DFT results

We ran hybrid DFT (HSE06) on tetragonal spinel LiZnNbO$_{4}$ [P4$_{3}$22, tetragonal] and found that its net spin moment is 0.0 μB per atom.
When CsKS [P4/nmm, tetragonal] is calculated with r²SCAN+rVV10, the net spin moment is 0.0 μB per atom.
We ran r²SCANh on Be$_{16}$Si$_{16}$BiAs$_{31}$ [C2, monoclinic] and found that its atomic volume is 19 Å^3/atom.
We ran r²SCAN+rVV10 on Hg$_{5}$SeS$_{4}$ [P3m1, trigonal] and found that its theoretical density is 7.65 g cm⁻³, its E$_{hull}$ (compound itself excluded from the hull) is 45 meV atom⁻¹ and its cohesive energy (E$_{coh}$) is 2.07 eV/atom.